| compound | symmetry | functional | result |
|---|---|---|---|
| ordered CdTe0.5S0.5 | P3m1 | r2SCAN+rVV10 | field gradient Vzz (Te) 11.3 ×10²¹ V/m²; field gradient's asymmetry (Te) 0.00; field gradient Vzz (S) -2.01 ×10²¹ V/m²; field gradient's asymmetry (S) 0.00; quadrupole coupling size (S) 3.37 MHz; highest NQR line (S) 1.68 MHz |
| SnRh5Mn2B2 | P4/mbm | r²SCAN | field gradient Vzz (Mn) -1.35 ×10²¹ V/m²; field gradient's asymmetry (Mn) 0.37; quadrupole coupling size (Mn) 10.7 MHz; highest NQR line (Mn) 3.14 MHz; field gradient Vzz (Sn) 12.1 ×10²¹ V/m²; field gradient's asymmetry (Sn) 0.00 |
| AlPt2Pd6 | C2/m | r²SCAN | field gradient Vzz (Al) -0.87 ×10²¹ V/m²; field gradient's asymmetry (Al) 0.10; quadrupole coupling size (Al) 3.09 MHz; highest NQR line (Al) 0.925 MHz |
| ZrSc2Se4 | C2/m | r²SCAN | field gradient Vzz (Sc) -1.92 ×10²¹ V/m²; field gradient's asymmetry (Sc) 0.02; quadrupole coupling size (Sc) 10.2 MHz; highest NQR line (Sc) 2.19 MHz; field gradient Vzz (Zr) -9.34 ×10²¹ V/m²; field gradient's asymmetry (Zr) 0.41 |
| Mo2V2Ta | R-3m | r²SCAN | field gradient Vzz (Ta) -1.59 ×10²¹ V/m²; field gradient's asymmetry (Ta) 0.00; quadrupole coupling size (Ta) 122 MHz; highest NQR line (Ta) 26.2 MHz; field gradient Vzz (V) 0.30 ×10²¹ V/m²; field gradient's asymmetry (V) 0.00 |
| C11H21NO7 | P2_1 | r2SCAN+rVV10 | field gradient Vzz (N) -7.21 ×10²¹ V/m²; field gradient's asymmetry (N) 0.40; quadrupole coupling size (N) 3.56 MHz; highest NQR line (N) 3.03 MHz |
| FeZrAs | I4/mmm | r²SCAN | field gradient Vzz (Zr) -4.37 ×10²¹ V/m²; field gradient's asymmetry (Zr) 0.00; quadrupole coupling size (Zr) 18.6 MHz; highest NQR line (Zr) 5.58 MHz; field gradient Vzz (Fe) -2.58 ×10²¹ V/m²; field gradient's asymmetry (Fe) 0.21 |
| Ag2Ca3Ge | P-3m1 | r²SCAN | field gradient Vzz (Ge) -0.33 ×10²¹ V/m²; field gradient's asymmetry (Ge) 0.00; quadrupole coupling size (Ge) 1.55 MHz; highest NQR line (Ge) 0.259 MHz |
| SnPb3Sr3S8 | R-3m | r2SCAN+rVV10 | field gradient Vzz (Sr) 3.80 ×10²¹ V/m²; field gradient's asymmetry (Sr) 0.48; quadrupole coupling size (Sr) 28.0 MHz; highest NQR line (Sr) 4.58 MHz; field gradient Vzz (Pb) -5.39 ×10²¹ V/m²; field gradient's asymmetry (Pb) 0.94 |
| La7CoAu2 | C2/c | r²SCAN | field gradient Vzz (Co) 10.4 ×10²¹ V/m²; field gradient's asymmetry (Co) 0.27; quadrupole coupling size (Co) 105 MHz; highest NQR line (Co) 22.4 MHz |
| NbRhNiO6 | P4_2nm | r2SCAN+U | field gradient Vzz (Nb) 5.46 ×10²¹ V/m²; field gradient's asymmetry (Nb) 0.55; quadrupole coupling size (Nb) 42.3 MHz; highest NQR line (Nb) 6.87 MHz |
| C8H8O4W | Aea2 | r2SCAN+rVV10 | field gradient Vzz (W) 25.1 ×10²¹ V/m²; field gradient's asymmetry (W) 0.03 |
| Ag3BO3 | R32 | r²SCAN | field gradient Vzz (Ag) -14.4 ×10²¹ V/m²; field gradient's asymmetry (Ag) 0.23; field gradient Vzz (B) 2.63 ×10²¹ V/m²; field gradient's asymmetry (B) 0.00; quadrupole coupling size (B) 2.58 MHz; highest NQR line (B) 1.29 MHz |
| BiSc4P2 | Cmcm | r²SCAN | field gradient Vzz (Bi) -24.9 ×10²¹ V/m²; field gradient's asymmetry (Bi) 0.26; quadrupole coupling size (Bi) 254 MHz; highest NQR line (Bi) 42.2 MHz; field gradient Vzz (P) -0.98 ×10²¹ V/m²; field gradient's asymmetry (P) 0.10 |
| ScY3Ca3S8 | R-3m | r²SCAN | field gradient Vzz (Sc) -0.24 ×10²¹ V/m²; field gradient's asymmetry (Sc) 0.00; quadrupole coupling size (Sc) 1.29 MHz; highest NQR line (Sc) 0.276 MHz |
| Ni14MgY3 | R3m | r²SCAN | field gradient Vzz (Mg) 0.48 ×10²¹ V/m²; field gradient's asymmetry (Mg) 0.00; quadrupole coupling size (Mg) 2.32 MHz; highest NQR line (Mg) 0.696 MHz |
| MgSrSb2 | I4/mmm | r2SCAN+rVV10 | field gradient Vzz (Sr) 0.68 ×10²¹ V/m²; field gradient's asymmetry (Sr) 0.00; quadrupole coupling size (Sr) 5.02 MHz; highest NQR line (Sr) 0.837 MHz; field gradient Vzz (Mg) 0.03 ×10²¹ V/m² |
| Pd8InGa2 | C2/m | r²SCAN | field gradient Vzz (In) -7.78 ×10²¹ V/m²; field gradient's asymmetry (In) 0.21; quadrupole coupling size (In) 145 MHz; highest NQR line (In) 24.1 MHz; field gradient Vzz (Ga) 3.89 ×10²¹ V/m²; field gradient's asymmetry (Ga) 0.73 |
| PdNb2Ta2 | I4/mmm | r²SCAN | field gradient Vzz (Ta) 8.20 ×10²¹ V/m²; field gradient's asymmetry (Ta) 0.00; quadrupole coupling size (Ta) 629 MHz; highest NQR line (Ta) 135 MHz; field gradient Vzz (Nb) 2.92 ×10²¹ V/m²; field gradient's asymmetry (Nb) 0.00 |
| C13H12ClNO | P2_1 | r2SCAN+rVV10 | field gradient Vzz (O) -14.3 ×10²¹ V/m²; field gradient's asymmetry (O) 0.81; quadrupole coupling size (O) 8.86 MHz; highest NQR line (O) 2.42 MHz; field gradient Vzz (N) -3.10 ×10²¹ V/m²; field gradient's asymmetry (N) 0.98 |
| Zn4Pd8Ca | I4/mmm | r²SCAN | field gradient Vzz (Ca) -0.33 ×10²¹ V/m²; field gradient's asymmetry (Ca) 0.00; quadrupole coupling size (Ca) 0.321 MHz; highest NQR line (Ca) 0.069 MHz; field gradient Vzz (Zn) 3.51 ×10²¹ V/m²; field gradient's asymmetry (Zn) 0.11 |
| MgPd5Te | P4/mmm | r²SCAN | field gradient Vzz (Mg) 0.00 ×10²¹ V/m² |
| PdPtCuSn | I-4m2 | r²SCAN | field gradient Vzz (Pd) 4.98 ×10²¹ V/m²; field gradient's asymmetry (Pd) 0.00; quadrupole coupling size (Pd) 79.5 MHz; highest NQR line (Pd) 23.9 MHz; field gradient Vzz (Cu) -3.15 ×10²¹ V/m²; field gradient's asymmetry (Cu) 0.00 |
| Al2Cu2PtPdTi2 | P-4m2 | r²SCAN | field gradient Vzz (Ti) 0.81 ×10²¹ V/m²; field gradient's asymmetry (Ti) 0.98; quadrupole coupling size (Ti) 4.87 MHz; highest NQR line (Ti) 0.936 MHz; field gradient Vzz (Pd) 0.11 ×10²¹ V/m²; field gradient's asymmetry (Pd) 0.00 |
| Ba2Ti5O9 | Pmm2 | r2SCAN+U | field gradient Vzz (Ba) -1.93 ×10²¹ V/m²; field gradient's asymmetry (Ba) 0.37; quadrupole coupling size (Ba) 11.0 MHz; highest NQR line (Ba) 5.63 MHz |
| Mn2Te2Se | R-3m | r2SCAN+rVV10 | field gradient Vzz (Mn) 0.03 ×10²¹ V/m²; field gradient Vzz (Te) -13.3 ×10²¹ V/m²; field gradient's asymmetry (Te) 0.00; field gradient Vzz (Se) 4.82 ×10²¹ V/m²; field gradient's asymmetry (Se) 0.00 |
| SnMnAg2S4 | I-42m | r²SCAN | field gradient Vzz (Sn) 1.78 ×10²¹ V/m²; field gradient's asymmetry (Sn) 0.05; field gradient Vzz (S) 12.2 ×10²¹ V/m²; field gradient's asymmetry (S) 0.23; quadrupole coupling size (S) 20.5 MHz; highest NQR line (S) 10.3 MHz |
| Au3Cu2V | P4/mmm | r²SCAN | field gradient Vzz (V) -0.42 ×10²¹ V/m²; field gradient's asymmetry (V) 0.00; quadrupole coupling size (V) 0.524 MHz; highest NQR line (V) 0.112 MHz; field gradient Vzz (Cu) 0.63 ×10²¹ V/m²; field gradient's asymmetry (Cu) 0.00 |
| Bi2RhTi4 | I4/mcm | r²SCAN | field gradient Vzz (Ti) 2.96 ×10²¹ V/m²; field gradient's asymmetry (Ti) 0.10; quadrupole coupling size (Ti) 17.7 MHz; highest NQR line (Ti) 3.79 MHz; field gradient Vzz (Rh) -4.14 ×10²¹ V/m²; field gradient's asymmetry (Rh) 0.00 |
| GaAgLa | C2/m | r²SCAN | field gradient Vzz (La) 4.54 ×10²¹ V/m²; field gradient's asymmetry (La) 0.44; quadrupole coupling size (La) 22.6 MHz; highest NQR line (La) 4.74 MHz; field gradient Vzz (Ag) 10.1 ×10²¹ V/m²; field gradient's asymmetry (Ag) 0.36 |
| VTe4I | P-1 | r2SCAN+rVV10 | field gradient Vzz (V) 4.07 ×10²¹ V/m²; field gradient's asymmetry (V) 0.24; quadrupole coupling size (V) 5.11 MHz; highest NQR line (V) 1.09 MHz; field gradient Vzz (I) -27.5 ×10²¹ V/m²; field gradient's asymmetry (I) 0.35 |
| cubic Laves phase Al2Er | - | r²SCAN | field gradient Vzz (Er) 0.00 ×10²¹ V/m²; field gradient Vzz (Al) 1.05 ×10²¹ V/m²; field gradient's asymmetry (Al) 0.00; quadrupole coupling size (Al) 3.73 MHz; highest NQR line (Al) 1.12 MHz |